Simulation summary

TiCl4 + SiH(CH3)3 → TiHCl3 + SiCl(CH3)3 (gas-phase ligand exchange) by r2SCAN-D4//ωB97X-D3(BJ) (remark: not checked against measurements) => enthalpy of activation at 298 K (singlet pathway, from separated reactants) 96.8 kJ mol⁻¹
gallium mononitride (GaN), Ga monovacancy adjacent to Ga-site Ge, charge +1, spin 3/2, about C1 symmetry, nucleus: N with 3 Ga at 1.92 to 1.94 Å, 3.6 Å from the atom with the most spin, mean of 2 alike by PBEsol on HSE06 geometries (remark: the ground state is unsure) => a_iso(¹⁴N) 8.17 MHz, ¹⁴N dipolar HFCC A_dip (A∥ = A_iso + 2A_dip) 10.2 MHz, e²Qq/h (¹⁴N) 2.75 MHz, net unpaired spin inside the atomic Voronoi polyhedron 0.690 electrons
Br⁻ + TiCl2Br⁺ ion-pair channel of gas-phase TiCl2Br2 under electron impact by CCSD(T)//ωB97X-D3(BJ) (remark: not checked against measurements; some of this molecule's thresholds have a large triples correction) => thermochemical reaction threshold ΔE(0 K) 8.78 eV
O-site N dopant in amorphous InGaZnO (In/Ga/Zn = 1/1/4), O site originally coordinated by Ga (1.82 Å) and two Zn (1.90 and 1.94 Å) by HSE06 (remark: a learned potential made the glass; not checked against measurements, and a related check on crystals missed; a single hole may be bound too weakly; one site in one model) => effective correlation energy U_eff 0.36 eV
H-passivated Si(001)-(2×1) with one Ge atom immediately below the reaction site, reaction PH3(g) + H* → PH2* + H2(g) (exchange with a surface group; the two bonds swap partners) at a surface Si atom, 2.36 nm² surface cell by transition-state theory on ωB97M-V//r2SCAN+rVV10 (remark: not checked against measurements) => decadic logarithm of the rate per available site in 1/s, from the gas phase over the barrier, at 1 Torr and 400 °C -14.3, decadic logarithm of the rate per available site in 1/s, from the gas phase over the barrier, at 1 Torr and 600 °C -10.3, decadic logarithm of the rate per available site in 1/s, from the gas phase over the barrier, at 1 Torr and 800 °C -7.7, decadic logarithm of the rate per available site in 1/s, from the gas phase over the barrier, at 1 Torr and 1000 °C -5.9, log10 of the surface reaction rate constant in s⁻¹, starting from the adsorbed state, at 400 °C -6.7, log10 of the surface reaction rate constant in s⁻¹, starting from the adsorbed state, at 600 °C -2.4
InAs (F-43m) with Cd on 3.12% of the In sites (5.6×10²⁰ cm⁻³), periodic array of neutral dopants, at the undoped r2SCAN+rVV10 lattice by r2SCAN (remark: the same calculation in HSE06 missed its lab check) => relative change in the optical effective mass due to spin-orbit coupling for the undoped host at the same hole density in the rigid-band approximation 24 %
pristine RuAl(110), surface Ru atom (bonded to 6 Al and 4 Ru, and to 2 I and Ti of the adsorbate; 0.4 Å above the adsorbate-free surface's top heavy atom) beside intact adsorbed TiI4, adsorbate coverage of 1.00 per nm² by r2SCAN+rVV10 (remark: partly dissociated, with a bond stretched by over 18%; at best metastable, as a reacted form is lower) => d_min(Ru–Al) 2.58 angstrom, longest Ru–Al bond 2.89 angstrom, d_min(Ru–Ru) 2.94 angstrom, Ru-Ru bond length (max) 3.32 angstrom, shortest Ru–I bond length to the adsorbate 2.76 angstrom, length of the longest ruthenium–iodine bond to the adsorbed species 2.78 angstrom
rearranged form of amorphous Si3N4 with F and NH, after replacing 3.4 N per nm² by 3 F each, 1.16 nm² surface cell by HSE06//r2SCAN+rVV10 (remark: a rebuilt layer, which a real surface needn't reach; one patch of a glass that a learned potential made) => vacuum-referenced VBM of the slab's upper half -8.61 eV, lowest unoccupied state in the upper half of the slab, referenced to the vacuum level -2.71 eV